DFT results

At the HSE06 level, Sn-site Hg in rutile SnO₂ (P4₂/mnm, #136) (charge 0, spin 1, about D2h symmetry, nucleus: Sn with 6 O at 2.04 to 2.07 Å, 3.75 Å from the atom with the most spin, mean of 4 alike) (remark: the isotropic part lacks core polarization) shows an isotropic ¹¹⁹Sn hyperfine coupling a of 40.6 MHz and an axial ¹¹⁹Sn hyperfine coupling b (A∥ = a + 2b) of -2.26 MHz.